Calculated properties

Formula & Space group & Case & Method & Formation energy of a surface O vacancy [eV] \\
\hline
La16CuNi7O32 & P-1, triclinic & element: O & r²SCAN+U & 3.18 \\
Ge2VO6 & C2/c & - & r²SCAN+U & 3.40 \\
SrMn(PO4)2 & C2/m, monoclinic & element: O, face: (0 0 1) & r²SCAN+U & 3.05 \\
SrMn4(PO4)6 & R-3, rhombohedral & element: O & r²SCAN+U & -0.63 \\